First-principles data

AgSi2As3 (space group Imm2) by r2SCAN, with independent particles -> imaginary refractive index k of the film at 365 nm 2.82, refractive index n of the film at 365 nm 3.66